Ga<sub>2</sub>RuY<sub>2</sub> (C2/m)
functional: DFT (r2SCAN)
remark: metallic, and in good metals electrons carry most of the heat
ratio of bulk modulus to shear modulus: 2.94
longitudinal wave speed c<sub>L</sub>: 4.36 km s⁻¹
transverse wave speed c<sub>T</sub>: 2.11 km s⁻¹
Debye velocity: 2.37 km s⁻¹
Debye temperature θ<sub>D</sub>: 255 K
minimum lattice contribution to the thermal conductivity: 0.63 W/m-K

RuAg<sub>2</sub>LiF<sub>8</sub> (P2/m)
functional: DFT (r2SCAN)
E<sub>f</sub>: -1.9 eV/atom

PtN<sub>4</sub>H<sub>6</sub>O<sub>4</sub> (C2/m)
functional: r²SCAN+rVV10
cohesive energy with SOC: 3.79 eV/atom

Rh2NbIn (I4/mmm)
functional: DFT (r2SCAN)
volume: 16 Å3/atom

Mg30NiMnO32 (#123)
functional: r²SCAN+U
E<sub>f</sub>: -3.0 eV/atom

Zn<sub>3</sub>B<sub>2</sub>O<sub>6</sub> (P-1)
functional: DFT (r2SCAN)
mean Bader atomic volume of zinc: 10.6 Å³
mean Bader atomic volume of boron: 1.5 Å³
mean Bader atomic volume of oxygen: 14.9 Å³

VS<sub>4</sub>Br (C2/c)
functional: hybrid DFT (HSE06)
magnitude of the largest V magnetic moment within atomic spheres: 0.94 Bohr magnetons
magnitude of the largest Br magnetic moment within atomic spheres: 0.17 Bohr magnetons

tetragonal Na<sub>3</sub>PO<sub>4</sub>
functional: DFT (r2SCAN)
energy above the convex hull: 0.0 meV per atom
atomization energy per atom: 4.62 eV/atom
density ρ: 2.79 g/cm3
lab value: cohesive energy = 3550.7 kJ/mol (enthalpy of atomisation at 298.15 K)

Ni<sub>9</sub>V<sub>2</sub>As (P4/mmm)
functional: DFT (r2SCAN)
bulk elastic modulus: 218 GPa

Sr6PdAu2 (Pnnm)
functional: DFT (r2SCAN)
volume: 41 Å3/atom

MgAg<sub>2</sub>F<sub>4</sub> (Cmmm)
functional: DFT (r2SCAN)
NN Mg–F separation: 1.97 Å
NN Ag–F separation: 2.47 Å

Sr<sub>3</sub>P<sub>6</sub>O<sub>6</sub>N<sub>8</sub> (P-3)
functional: DFT (r2SCAN)
ratio of bulk modulus to shear modulus: 1.67
longitudinal wave speed c<sub>L</sub>: 6.63 km s⁻¹
transverse wave speed c<sub>T</sub>: 3.83 km s⁻¹
Debye velocity: 4.25 km s⁻¹
Debye temperature θ<sub>D</sub>: 551 K
minimum lattice contribution to the thermal conductivity: 1.5 W/m-K